Computed values

Q: What does rev-vdW-DF2 give for an ordered monolayer of the alkyne C14H26 (R-C≡CH → RCC* + ½ H2, R = dodecyl) on bare (111)-oriented silver surface (2-molecule cell, 3.97 molecules/nm²) (remark: this kind of calculation missed its lab check; such changes were mostly too negative)?
A: The ΔWF upon coating is -1.36 eV.

Task: estimate the RPBE ΔSCF on r2SCAN+rVV10 geometries result for a surface Ir atom (bonded to 9 Ir, and to N of the adsorbate; 0.1 Å above the adsorbate-free surface's top heavy atom) beside intact adsorbed HNEtMe on bare (111)-oriented iridium surface (θ = 0.98 nm⁻²) (remark: its lab check passed, but had no case like this).
Answer: Ir 4f7/2 core-level binding energy (CLBE, Fermi-level reference, aligned to one measured peak) 60.66 eV and ΔBE(Ir 4f7/2) vs. the substrate peak -0.15 eV

Q: What does r2SCAN+rVV10 give for the band of the umbrella of CH3 bonded to Ru (one mode per cell) at the reacting site after the step Pt(MeCp)Me3 → Pt(MeCp)Me2* + Me* on (2×2)-O/Ru(0001), 0.25 ML in hcp hollow sites (1.0 nm² supercell) (remark: such values missed their lab check in r2SCAN+rVV10; the product may have lower forms)?
A: The harmonic wavenumber is 1144 1/cm and the harmonic wavenumber after deuteration (H → D) is 876 1/cm.

Task: estimate the r2SCAN on r2SCAN+rVV10 geometries result for the reaction Ga-O + H2O → Ga-OH + H-O of one molecule with one Ga-O bond in a-InGaZnO₄ (one site chosen for a low-lying TS, bond length 1.91 Å, attacked Ga neighbors: 5 O, leaving O neighbors: 2 Ga + 1 In, angles to the bond: 104°, 105°) (remark: not checked against measurements; a learned potential made the glass; other bonds change too; the search is unsure in glasses with a metal).
Answer: energy of the pre-reaction complex relative to the gas-phase molecule and the bare glass -0.93 eV

Task: estimate the LC-ωPBE-D3(BJ)/SMD//B3LYP-D4 result for the aqueous cleavage of the Ge-H bond of Ge(GeH3)3-H (a cluster model of germanium) by HF2⁻ with NH4⁺ (3 further explicit waters, etchant at 1 mol/L, its parts already together, direct path with no adduct) (remark: this method missed its lab check).
Answer: G_rel of the reactant complex (RC) at 25 °C, with the infinitely separated reactants set to zero 14.9 kJ mol⁻¹, ΔGTS relative to the free reactants at 25 °C (Ge–F formed, Ge–H broken, H transferred) 135.9 kJ mol⁻¹ and relative free energy of the product complex (PC) at 25 °C, with the sum of the isolated reactants set to zero 23.0 kJ mol⁻¹

Q: What does PBE0-D3(BJ)/SMD//B3LYP-D4 give for the aqueous cleavage of the Si-O bond of Si(CH3)F2-OSiH3 (a cluster model of a low-k organosilicate) by HF with H3O⁺ (3 further explicit waters, etchant at 1 mol/L, its parts already together, associative path) (remark: this method missed its lab check)?
A: The G_rel of the reactant complex (RC) at 25 °C, with the infinitely separated reactants set to zero is 36.7 kJ mol⁻¹, the ΔG at 25 °C from the separated reactants to the first transition state (Si–F bond formation with hydrogen transfer) is 70.6 kJ mol⁻¹, the free energy of intermediate 1 (adduct) at 25 °C with respect to the separated reactants is 67.8 kJ mol⁻¹, the relative Gibbs energy of TS2 (2 H transfers, 25 °C, separated reactants = 0) is 63.3 kJ mol⁻¹, the ΔG(separated reactants → adduct Int2) at 25 °C is 54.4 kJ mol⁻¹ and the free energy of the third transition state (Si-O bond breaking) with respect to the isolated reactants at 25 °C is 61.9 kJ mol⁻¹.

Task: estimate the DFT-PBEsol result for Cu at an Al site of the [-111] Σ7 (321) symmetric tilt grain boundary in RuAl with the CsCl structure (solute concentration at the boundary of 1 atom/1.00 nm²) (remark: not checked against measurements).
Answer: Rice-Wang embrittlement energy per solute atom, signed negative for embrittlers and positive for cohesion enhancers, solute at its lowest-energy site on either fracture surface -0.05 eV

Task: estimate the rev-vdW-DF2//r2SCAN+rVV10 result for the reaction O-WCl4* + H2O + H2O → O-WCl3(OH)* + HCl + H2O (co-reactant's ligand exchange; following O-H* + WCl5 → O-WCl4* + HCl; the grafted W is bonded to one O and one OH of the surface) on silanol-terminated SiO₂(101) in the α-cristobalite structure, αOH = 4.9 OH/nm² (single silanols only) (surface cell area 1.63 nm²) (remark: r2SCAN+rVV10 missed its lab check on barriers; a higher saddle may lie on the way; a lower path may exist; the saddle may be that of another motion).
Answer: transition-state energy relative to the adsorbed state 1.33 eV, relative energy of the transition state (zero = separated reactants) -0.63 eV, reverse activation energy from an intermediate 0.92 eV and effective energy barrier including the desorption step (largest climb from any state to any later state) 2.08 eV

Q: What does HISS give for B on Si's site near the interface of pseudomorphic Si0.75Ge0.25 on Si(001) (2.0 Å into the Si from interface 1, at a site bonded to 4 Si, Fermi level at the VBM of Si0.75Ge0.25, against α-rhombohedral B and Si) (remark: one site in one model; not checked against measurements)?
A: The E_f (q = -1) is 1.38 eV.

Q: What does DFT (r2SCAN) give for a (211) slab of cubic SrO (#225) (7.30 × 8.94 Å² cell, 15.8 Å slab cleaved along a stepped path) (remark: may depend on the slab's thickness; may be a surface state)?
A: The ionization energy from the highest occupied level is 3.46 eV.

Q: What does r2SCAN on r2SCAN+rVV10 geometries give for an unsupported (10-10) nanosheet of 6 cation layers taken from the wurtzite polymorph of ZnO (P6_3mc) (2×1 cell, bare, 1 Ga on Zn sites and 1 N on O sites per 34 Å² cell, dopants in the middle layers) (remark: not checked against measurements)?
A: The solution energy (taking up β-Ga2O3 and NH3 and giving off wurtzite ZnO and H2O) is 1.518 eV per Ga and the size of the change in the vacuum-level discontinuity caused by doping is 0.45 eV.

Task: estimate the HSE06-D3(BJ)//r2SCAN+rVV10 result for the reaction SiH2(g) → SiH2* (addition to dangling bonds; the Si atom bridges the two sites) at the two atoms of one dimer (bare C and bare C) on otherwise H-covered 2×1 surface of diamond(001) (surface cell area 1.01 nm²) (remark: not checked against measurements; a structure isn't fully relaxed).
Answer: reaction energy with the separated reactants as the zero of energy, to the product -4.24 eV

Task: estimate the PBEsol on HSE06 geometries result for a nearest-neighbor V(N)–Mn(Ga) pair in wurtzite GaN (q = +3, S = 2, approx. Cs point group).
Answer: total spin-up minus spin-down population of the Ga atoms 0.15 electrons, total spin-up minus spin-down population of the Mn atoms 3.59 electrons and total spin-up minus spin-down population of the N atoms 0.26 electrons

Q: What does hybrid DFT (HSE06) give for O on N's site with added H near the interface of Si3N4 on the polar faces of GaN (6.0 Å into the GaN from interface 2, the N face, (000-1), of GaN against Si3N4) (remark: one site in one model; this method missed its lab check)?
A: The +2/0 CTL relative to the GaN VBM is 2.63 eV.

Task: estimate the hybrid DFT (HSE06) result for Y on Mo's site beside a vacancy of Te in free-standing monolayer 2H-MoTe2 (remark: such values missed their lab check).
Answer: trap level Et − Ev (0/+1) -0.05 eV, trap depth Ec − Et (0/+1) 1.62 eV, defect level ε(+1/0) with respect to the vacuum level -5.26 eV, trap level Et − Ev (-1/0) 0.70 eV, trap depth Ec − Et (-1/0) 0.87 eV and defect level ε(0/-1) with respect to the vacuum level -4.51 eV

Task: estimate the PBEsol ΔSCF on HSE06 geometries result for a Si atom (bonded to 1 H at 1.46 Å, 2 O at 1.62 to 1.65 Å and 1 N at 1.72 Å; bonded to the added H; 1.8 Å into the amorphous SiO2 from the interface at the Si face (0001) of 4H-SiC) at an O vacancy with added H (charge 0; spin moment 1 μB; 1.6 Å into the amorphous SiO2 from the interface at the Si face (0001) of 4H-SiC) in a stack of SiO₂/4H-SiC structure (polar faces) after nitridation (remark: atoms' shifts narrowly missed their lab check; one small model of the interface; the mean of any spin-split line; a lower structure may be missing; the frozen core made Si's shifts 12% too large in test molecules).
Answer: Si 2p core-level shift relative to the same atom in the defect-free structure -0.56 eV

Task: estimate the DFT (r2SCAN) result for a nearest-neighbor V(O)–Y(Hf) pair in ZrHfO₄ (#7) (ordered alloy, lowest-energy configuration for each charge state) (remark: the supercell may bias an open shell's anisotropy; not checked against measurements).
Answer: rate of change of formation energy with (001) in-plane biaxial tensile strain at charge 0 -63 meV/% and ∂E_form/∂ε for [100] uniaxial loading with free lateral relaxation, tensile strain positive, charge 0 -19 meV/%

Task: estimate the PBE0-D3(BJ)//ωB97X-D3(BJ) result for the gas-phase dissociation Sn(OH)(iPr-amd) → Sn(OH) + iPr-amd (iPr-amd: N,N'-diisopropylacetamidinato) (remark: not checked against measurements).
Answer: BDE at 0 K 3.50 eV

Task: estimate the r2SCAN+rVV10 result for a short-circuited TiN(111)/Hf₀.₅Zr₀.₅O₂(001)/TiN(111) capacitor with a polar Pca2_1 film and Ti-terminated electrodes (8 cation planes thick, ordered alloy, rock-salt TiN strained to fit the film, abrupt single-domain model, polarization counted from cubic fluorite, with La in place of all the outermost cations and 1/2 O removed for each outermost cation at its top interface, polarized toward the top interface, at the interface that the polarization points away from) (remark: not checked against measurements).
Answer: number of contacts per unit area between film O and electrode Ti atoms 22.7 per nm², shortest contact distance between film O and electrode Ti atoms 2.07 Å, ⟨d⟩ of O(film)–Ti(electrode) contacts 2.16 Å, number of contacts per unit area between film Zr and electrode Ti atoms 13.9 per nm², shortest contact distance between film Zr and electrode Ti atoms 2.91 Å and ⟨d⟩ of Zr(film)–Ti(electrode) contacts 3.47 Å

Q: What does B2GP-PLYP-D3(BJ)//ωB97X-D3(BJ) give for the gas-phase dissociation YCl2(OtBu) → YCl2 + OtBu (remark: not checked against measurements)?
A: The BDE at 0 K is 5.20 eV.

Q: What does hybrid DFT (HSE06) give for a Zn vacancy with added 2 H near the interface of amorphous Al2O3 on ZnO(11-20) (ZnO side of interface 1, d = 2.3 Å) (remark: one site in one model)?
A: The total spin magnetisation in charge state +1 is 1 Bohr magnetons and the Hirshfeld spin moment of the O atom carrying the most spin, charge state +1 is 0.51 Bohr magnetons.

Q: What does HSE06-D3(BJ)//r2SCAN+rVV10 with a CCSD(T) cluster correction give for the etch step (*Ge)2(*GeH)Ge(OH) + HBr(g) → (*Ge)2(*GeH)GeBr + H2O(g) (HBr replacing OH) on Ge(100)-(2×1), with one OH and one H on each dimer, and every OH on the same side of the row (at the Ge that starts bonded to O at 1.80, Ge at 2.44, Ge at 2.45 and Ge at 2.52 Å, whose 1.80 Å bond breaks, 1.28 nm² cell) (remark: not checked against measurements; a proton is already shared or passed in the adsorbed state)?
A: The ΔE_ads prior to reaction (< 0 when bound) is -0.79 eV.

Q: What does DFT (r2SCAN) give for Cl diffusion along the Σ7 (321)[-111] symmetric tilt grain boundary in fcc Rh (remark: this method missed its lab check)?
A: The substitutional Cl energy relative to the most stable Cl site there is 0.00 eV, the relative energy of the substitutional Cl–vacancy pair on Rh sites, referenced to the most stable Cl state there is 0.14 eV and the ΔE of the Cl interstitial or interstitialcy vs. the most stable Cl configuration there is 1.40 eV.

Q: What does HSE06 on r2SCAN geometries give for a Ga atom (bonded to 5 O; to 4 O without the defect; 3.80 Å from the defect) at an O vacancy holding one H (charge +1; as H on metal; the missing O was bonded to 3 Ga; nearest metals Ga at 1.8 Å, Ga at 2.0 Å, Ga at 2.1 Å, Ga at 3.1 Å and Ga at 3.6 Å) in amorphous oxide of In and Ga in the atomic ratio 1:5 (remark: such values missed their lab check; a learned potential made the glass)?
A: The ⁷¹Ga NMR quadrupolar coupling parameter C_Q is -20.4 MHz.

Task: estimate the DFT (r2SCAN) result for a free-standing 0.46 nm thick (111) film of cubic AlMo₃ (#223) (7 atomic layers thick, Al-terminated top and bottom, current in the [10-1] direction at 300 K, site-projected within atomic spheres).
Answer: layer-resolved ballistic conductance fraction (layer 5 from the top, Al plane) 0.9 %

Task: estimate the HISS result for the Ru(Cd) defect in zincblende CdTe (M_tot = 0 μ_B at q = +2, M_tot = 1 μ_B at q = +1) (remark: such values missed their lab check).
Answer: vertical PL energy, conduction band electron captured by the defect at q = +2 1.38 eV and vertical excitation energy from the VBM to the defect level, initial charge state +2 0.47 eV

Q: What does DD-PBE0 on HSE06 geometries give for the Moᵢ defect in 4H-SiC (4H polytype, charge +2, spin 1, about Cs symmetry, nucleus: C with 4 Si at 1.85 to 2.04 Å and 1 Mo at 2.17 Å, 2.17 Å from the atom with the most spin, mean of 2 alike) (remark: the ground state is unsure)?
A: The ¹³C isotropic hyperfine parameter a_iso is 0.10 MHz, the dipolar ¹³C hyperfine coupling constant T (A∥ = a_iso + 2T) is 4.53 MHz and the local spin population from Voronoi analysis is 0.106 electrons.

Task: estimate the LAK on r2SCAN geometries result for an O atom (bonded to 3 Ga; 3.02 Å from the defect) at an O vacancy holding two H (charge +2; as one H on metal and a hydroxyl; the missing O was bonded to 3 Ga; nearest metals Ga at 1.8 Å, Ga at 1.8 Å, Ga at 2.5 Å, Ga at 3.3 Å and Ga at 3.4 Å) in amorphous oxide of Ga and Zn in the atomic ratio 5:1 (remark: such values missed their lab check; a learned potential made the glass).
Answer: ¹⁷O C_Q 2.79 MHz

Q: What does CCSD(T)//ωB97X-D3(BJ) give for gaseous TaCl4Br (name: bromotetrachlorotantalum) (remark: not checked against measurements)?
A: The vertical ionisation energy (VIE) is 10.80 eV, the AIE is 9.85 eV, the vertical electron affinity EA_v is 2.35 eV, the EA_adiab is 2.63 eV and the first VDE of the corresponding monoanion is 2.82 eV.

Q: What does DFT (r2SCAN) give for a vacant As site close to the coherent, pseudomorphic Al₀.₂₅Ga₀.₇₅As/GaAs(001) interface (in GaAs, 0.7 Å from interface 1, bonded to 4 Ga atoms) (remark: one site in one model; the same calculation in HSE06 missed its lab check)?
A: The effective Hubbard correlation energy U of the defect at charge +2 is -0.24 eV, the effective Hubbard correlation energy U of the defect at charge +1 is 0.89 eV and the effective Hubbard correlation energy U of the defect at charge 0 is -0.08 eV.

Task: estimate the r2SCAN on r2SCAN+rVV10 geometries result for the reaction Ti-O + H2S → Ti-SH + H-O of one molecule with one Ti-O bond in amorphous TiO2 (at one 1.96 Å bond picked as typical, with the attacked Ti bonded to 6 O, and the leaving O to 3 Ti at angles of 99° and 102° to the bond) (remark: barely checked against measurements; a learned potential made the glass; other bonds change too; probably about 0.2 eV too low, to judge by coupled cluster on molecules; the search is unsure in glasses with a metal; the attacked bond doesn't fully break).
Answer: energy of the transition state with respect to the separated reactants (free molecule and glass) 3.74 eV and activation energy relative to the molecule's lowest-energy state next to the bond 0.79 eV

Task: estimate the r2SCAN on HSE06 geometries result for a nearest-neighbor Sc(Mg)–Li(Mg) pair in periclase (MgO) (+1 charge state, S = 1/2, symmetry close to Cs) (remark: HSE06, which gave the structure, may spread the hole too far).
Answer: total spin-up minus spin-down population of the Li atoms 0.00 electrons, total spin-up minus spin-down population of the Mg atoms -0.03 electrons, total spin-up minus spin-down population of the O atoms 1.04 electrons and total spin-up minus spin-down population of the Sc atoms 0.00 electrons